[PBEsol+U] ilmenite-type CuVO3 (R-3): volume = 10.1 Å³/atom